Calculated properties

PET-OMat-S (machine-learned potential) run on ScBi2AlO6 (R3), neutral Al vacancy, 40-atom cell, from the pure elements finished: formation enthalpy = 9.96 eV
PET-MAD-S 1.6 (machine-learned potential) run on SnSi3CGe3 (Cm) finished: mean atomic volume = 19.6 Å³/atom
GGA-PBE run on Pd5AlI2 (I4/mmm), two-dimensional structure, 1-layer-thick film finished: work function φ = 4.35 eV
GGA-PBEsol run on Pd6TeSe5 (R32) finished: density ρ = 8.741 g/cm³, average nearest-neighbor distance ⟨d_NN⟩ = 2.613 Å, lattice parameter a = 6.724 Å, unit cell dimension c = 16.90 Å, average distance from Se to its 6 nearest neighbors = 2.638 Å, average distance from Te to its 6 nearest neighbors = 2.698 Å
GGA-PBEsol run on Sc5MnAl2C2 (I4/mmm) finished: mean atomic volume = 16.7 Å³/atom
PW91 run on Ag3In4 (Amm2), Cd_In (11-fold site), Cd doping level: 25% finished: density of electronic states g(E) within roughly 0.4 eV on either side of the Fermi level = 0.321 states/eV per atom
PET-OMat-S (machine-learned potential) run on SnGe3 (P3m1), neutral Ge vacancy (next to 1 Ge and 3 Sn), 36-atom cell, Ge-rich finished: formation enthalpy = 1.42 eV
MS2 run on layered hexagonal AlN, (10-10) slab, thickness t = 14.3 Å finished: E_vac − E_VBM = 4.66 eV; vs lab value: AlN (P63mc): ionisation energy = 9.5 eV (air-exposed epitaxial film, unchanged after sputter and anneal, synchrotron ARUPS)
GGA-PBE run on AuCuSn2 (P-3m1) finished: density of electronic states g(E) within roughly 0.2 eV on either side of the Fermi level = 0.341 states/eV per atom, Fermi-surface average of v_F = 11.06 10⁵ m/s, arithmetic mean of the Voigt and Reuss shear moduli = 26.43 GPa, Young's modulus (Voigt–Reuss–Hill average) = 71.08 GPa, elastic constant C11 = 101.8 GPa, elastic constant C12 = 67.78 GPa
GGA-PBE run on Mg2STe (Cm), (010) surface, 8.7 Å film finished: average nearest-neighbor distance ⟨d_NN⟩ = 2.506 Å, z_max − z_min of the slab's atomic positions = 7.483 Å, min. internuclear distance = 2.376 Å
GGA-PBEsol run on WGeSi (Amm2) finished: E_form = -0.22 eV/atom
rev-vdW-DF2 run on Si5C (P-6m2), Sn_Si (site 3 of 5), sublattice concentration 1/30 finished: density of electronic states g(E) within roughly 0.4 eV on either side of the Fermi level = 0.159 states/eV per atom